crystal & theory & band gap by QSGW with the vertex [eV] & least direct gap by QSGW with the vertex [eV] & observed \\
\hline
zinc oxide & QSGW with the vertex & 4.05 & 4.05 & band gap 3.37 eV (300 K), band gap 3.2 eV (300 K) \\